r²SCAN gives a Zn atom (neighbours O at 1.91, 1.97, 2.02 and 2.15 Å; nearest metal Ga at 2.80 Å; 4.22 Å from the defect) at an O vacancy holding one H (charge 0; as H on metal; the missing O was bonded to 2 Ga and 1 Zn; nearest metals Ga at 1.9 Å, Zn at 2.5 Å, Ga at 2.9 Å, Ga at 3.0 Å and In at 3.6 Å) in amorphous InGaZnO₄ (remark: not checked against measurements; a learned potential made the glass; the isotropic part lacks core polarization; this form is never the stable one in HSE06) an isotropic ⁶⁷Zn hyperfine coupling of 17.4 MHz, a principal ⁶⁷Zn hyperfine value (smallest in size) of 9.5 MHz, a principal ⁶⁷Zn hyperfine value (middle in size) of 16.8 MHz and a principal ⁶⁷Zn hyperfine value (largest in size) of 25.8 MHz.

LAK on r²SCAN geometries gives a Zn atom (neighbours O at 1.88, 1.93 and 2.26 Å; H at 1.67 and 1.69 Å; nearest metal Ga at 2.78 Å; 1.67 Å from the defect) at an O vacancy holding two H (charge +1; as two H on metals; the missing O was bonded to 1 In and 3 Zn; nearest metals Zn at 1.8 Å, Zn at 2.1 Å, In at 2.1 Å, Zn at 2.6 Å and Zn at 3.5 Å) in amorphous In-Ga-Zn-O (In:Ga:Zn = 1:1:2) (remark: a learned potential made the glass; the isotropic part lacks core polarization; this form is never the stable one in HSE06) an isotropic ⁶⁷Zn hyperfine coupling of -58.0 MHz, a principal ⁶⁷Zn hyperfine value (smallest in size) of -44.3 MHz, a principal ⁶⁷Zn hyperfine value (middle in size) of -51.1 MHz and a principal ⁶⁷Zn hyperfine value (largest in size) of -78.6 MHz.